Computed values

Sc2SiS (space group Cmcm) | Boltzmann equation in r2SCAN+rVV10 | wave-like tunneling fraction of the lattice thermal conductivity at 300 K from the Boltzmann transport equation with r2SCAN: 1.23 % | average relative linewidth ⟨Γ/ω⟩ at 300 K from the r2SCAN phonon Boltzmann equation: 0.58 %
KAlSb4 (space group Pnma) | Boltzmann equation in r2SCAN | wave-like tunneling fraction of the lattice thermal conductivity at 300 K from the Boltzmann transport equation with r2SCAN: 5.58 % | ratio of largest to smallest principal lattice thermal conductivity at 300 K from the phonon Boltzmann equation at the r²SCAN level: 4.42 | lattice thermal conductivity along the least conductive direction at 300 K (r2SCAN): 0.659 W/mK | average relative linewidth ⟨Γ/ω⟩ at 300 K from the r2SCAN phonon Boltzmann equation: 1.59 % | lattice thermal conductivity (κxx + κyy + κzz)/3 at 300 K (r2SCAN, BTE): 1.42 W/mK
MgTe (space group F-43m) | Boltzmann equation in r2SCAN+rVV10 | wave-like tunneling fraction of the lattice thermal conductivity at 300 K from the Boltzmann transport equation with r2SCAN: 1.00 % | ratio of largest to smallest principal lattice thermal conductivity at 300 K from the phonon Boltzmann equation at the r²SCAN level: 1.00 | worst-direction phonon thermal conductivity kph at 300 K (Boltzmann transport, r2SCAN): 15.29 W/mK | average relative linewidth ⟨Γ/ω⟩ at 300 K from the r2SCAN phonon Boltzmann equation: 0.80 % | direction-averaged lattice thermal conductivity κL at 300 K from dispersion-corrected r2SCAN: 15.29 W/mK
Na3B7O12 (space group P-1) | Boltzmann equation in r2SCAN | wave-like tunneling fraction of the lattice thermal conductivity at 300 K from the Boltzmann transport equation with r2SCAN: 32.80 % | ratio of largest to smallest principal lattice thermal conductivity at 300 K from the phonon Boltzmann equation at the r²SCAN level: 1.54 | worst-direction phonon thermal conductivity kph at 300 K (Boltzmann transport, r2SCAN): 1.47 W/mK | average relative linewidth ⟨Γ/ω⟩ at 300 K from the r2SCAN phonon Boltzmann equation: 3.55 % | average lattice thermal conductivity at 300 K (r2SCAN): 1.82 W/mK
Y4AuTe3 (space group Cmmm) | Boltzmann equation in r2SCAN+rVV10 | wave-like tunneling fraction of the lattice thermal conductivity at 300 K from the Boltzmann transport equation with r2SCAN: 3.34 % | average relative linewidth ⟨Γ/ω⟩ at 300 K from the r2SCAN phonon Boltzmann equation: 0.86 %
orthorhombic CaTa2O6 | Boltzmann equation in r2SCAN | wave-like tunneling fraction of the lattice thermal conductivity at 300 K from the Boltzmann transport equation with r2SCAN: 8.68 % | ratio of largest to smallest principal lattice thermal conductivity at 300 K from the phonon Boltzmann equation at the r²SCAN level: 2.66 | worst-direction phonon thermal conductivity kph at 300 K (Boltzmann transport, r2SCAN): 3.69 W/mK | average relative linewidth ⟨Γ/ω⟩ at 300 K from the r2SCAN phonon Boltzmann equation: 2.01 % | lattice thermal conductivity (κxx + κyy + κzz)/3 at 300 K (r2SCAN, BTE): 5.93 W/mK | direction-averaged κL (r2SCAN, 300 K, 20 nm grains): 3 W/mK
LuTiTaO6 (space group P21/c) | Boltzmann equation in r2SCAN | wave-like tunneling fraction of the lattice thermal conductivity at 300 K from the Boltzmann transport equation with r2SCAN: 15.73 % | r2SCAN anisotropy ratio (max/min) of the lattice thermal conductivity κL at 300 K: 1.67 | lattice thermal conductivity along the least conductive direction at 300 K (r2SCAN): 2.58 W/mK | r2SCAN average phonon linewidth-to-frequency ratio at 300 K: 2.1 % | lattice thermal conductivity (κxx + κyy + κzz)/3 at 300 K (r2SCAN, BTE): 3.28 W/mK
SnTe2 (space group P-3m1) | Boltzmann equation in r2SCAN+rVV10 (remark: relaxed again to a c axis 13% longer than its try's) | wave-like tunneling fraction of the lattice thermal conductivity at 300 K from the Boltzmann transport equation with r2SCAN: 3.00 % | average relative linewidth ⟨Γ/ω⟩ at 300 K from the r2SCAN phonon Boltzmann equation: 3.10 %
CrSCl (space group Pmmn) | Boltzmann equation in r2SCAN+rVV10 | wave-like tunneling fraction of the lattice thermal conductivity at 300 K from the Boltzmann transport equation with r2SCAN: 0.51 % | average frequency-normalised phonon broadening at 300 K from r2SCAN including dispersion interactions: 0.6 %
t-ZrO2 | Boltzmann equation in r2SCAN | wave-like tunneling fraction of the lattice thermal conductivity at 300 K from the Boltzmann transport equation with r2SCAN: 8.57 % | r2SCAN anisotropy ratio (max/min) of the lattice thermal conductivity κL at 300 K: 1.38 | lattice thermal conductivity along the least conductive direction at 300 K (r2SCAN): 4.41 W/mK | r2SCAN average phonon linewidth-to-frequency ratio at 300 K: 5.1 % | lattice thermal conductivity (κxx + κyy + κzz)/3 at 300 K (r2SCAN, BTE): 5.53 W/mK; vs experimental value: thermal conductivity 3 W/(m K) (tetragonal (Y-TZP), ceramic, yttria-stabilised)
MgAl2SiN4 (space group I-42m) | Boltzmann equation in r2SCAN | wave-like tunneling fraction of the lattice thermal conductivity at 300 K from the Boltzmann transport equation with r2SCAN: 0.15 % | ratio of largest to smallest principal lattice thermal conductivity at 300 K from the phonon Boltzmann equation at the r²SCAN level: 1.06 | worst-direction phonon thermal conductivity kph at 300 K (Boltzmann transport, r2SCAN): 119.09 W/mK | average relative linewidth ⟨Γ/ω⟩ at 300 K from the r2SCAN phonon Boltzmann equation: 0.23 % | average lattice thermal conductivity at 300 K (r2SCAN): 123.64 W/mK
Ag2MgSiTe4 (space group I-42m) | Boltzmann equation in r2SCAN+rVV10 | wave-like tunneling fraction of the lattice thermal conductivity at 300 K from the Boltzmann transport equation with r2SCAN: 9.98 % | ratio of largest to smallest principal lattice thermal conductivity at 300 K from the phonon Boltzmann equation at the r²SCAN level: 1.50 | worst-direction phonon thermal conductivity kph at 300 K (Boltzmann transport, r2SCAN): 0.72 W/mK | average relative linewidth ⟨Γ/ω⟩ at 300 K from the r2SCAN phonon Boltzmann equation: 4.31 % | direction-averaged lattice thermal conductivity κL at 300 K from dispersion-corrected r2SCAN: 0.966 W/mK